Simulation summary

## monoclinic Cs3AlO3 (space group P21/c, #14), +3% shear, axes [100] and [010]
DFT (PBEsol) results
ΔE vs. the undeformed cell: 0.671 meV atom⁻¹
shear stress τ: 0.311 GPa

## trigonal Ba2TiNbS6 (space group P-3m1, #164)
MACE-MPA-0 (machine-learned potential) results
volume: 24 Å³/atom